Crystal	Case	Functional	Remark	Result
a-HfO2 slab with 6.7 surface OH per nm²	reaction [C6H6N]* + InMe3 → Me* + [C6H6N]InMe2 (InMe3 = trimethylindium) at a full inhibitor layer of aniline (bound by aniline + OH* → C6H6N* + H2O; 4.2 per nm²), 1.19 nm² surface unit cell, gas-phase pressure of 10 Pa	transition-state theory on r2SCAN+rVV10	not checked against measurements; one patch of a glass that a learned potential made; with estimated vibrations	log10 of the first-order pre-exponential factor for reaction of the adsorbed species in s⁻¹ at 250 °C 9.2; log10 of the rate constant from the adsorbed state in s⁻¹ at 250 °C -7.1
amorphous Al2O3 with 7.2 OH per nm²	reaction O-[C3H9Si]* + MoO2(acac)2 → O-MoO(acac)2(O[C3H9Si])* (MoO2(acac)2 = bis(acetylacetonato)dioxomolybdenum) at a full inhibitor layer of (dimethylamino)trimethylsilane (bound by SiMe3(NMe2) + H* → SiC3H9* + C2H7N; 2.7 per nm²), less one molecule per cell,, 1.11 nm² cell	optB88-vdW//r2SCAN+rVV10	not checked against measurements; an unconfirmed saddle; crowded by its periodic images; one patch of a glass that a learned potential made; the slab has a lower form	activation barrier from the adsorbed state 2.51 eV
a-SiO2 slab with 4.1 surface OH per nm²	reaction [C7H5O2]* + Ru(EtCp)2 → EtCp* + [C7H5O2]Ru(EtCp) (Ru(EtCp)2 = bis(ethylcyclopentadienyl)ruthenium) at a full inhibitor layer of benzoic acid (bound by PhCOOH + OH* → C7H5O2* + H2O; 3.4 per nm²), less one molecule per cell,, lateral cell area: 1.45 nm²	ωB97M-V//r2SCAN+rVV10	not checked against measurements; one patch of a glass that a learned potential made; the slab has a lower form	energy of the separated products relative to the separated reactants 3.16 eV
bare TiN(100) slab	reaction RuO4 → RuO3* + O* at a full inhibitor layer of 1,2,4-triazole (bound by triazole → C2H2N3* + ½ H2; 5.6 per nm²), 1.78 nm² surface unit cell, gas-phase pressure of 10 Pa	transition-state theory on r2SCAN+rVV10	not checked against measurements; from a constrained structure, not a true saddle; the top may be a constrained point on the way into the layer; with estimated vibrations	log10 of the first-order pre-exponential factor for reaction of the adsorbed species in s⁻¹ at 250 °C 11.1; log10 of the rate constant from the adsorbed state in s⁻¹ at 250 °C 1.4; log10(k_−1/s⁻¹) for the reverse step at 250 °C -11.7